r2SCAN+rVV10 run on hydrogenated amorphous silicon carbonitride (SiCN:H) with 39% H (modelled as Si36N22C28H54), reaction Si-CH3 + HBr → Si-Br + CH4 of one molecule with one Si-CH3 bond, at one 1.88 Å bond picked for a low transition state, with the attacked Si bonded to 1 N and 3 C, and the leaving C to 3 H and 1 Si at angles of 106°, 112° and 116° to the bond, with the molecule beside it, before it reacts (remark: the glass is a bond-switching model) finished: internuclear distance r between the attacked silicon and the leaving carbon = 1.89 angstrom, Si–Br distance (attacked atom to the molecule's Br) = 3.78 angstrom, interatomic distance between the reacting molecule's Br and the migrating H = 1.43 angstrom, interatomic distance between the departing C and the migrating H = 2.71 angstrom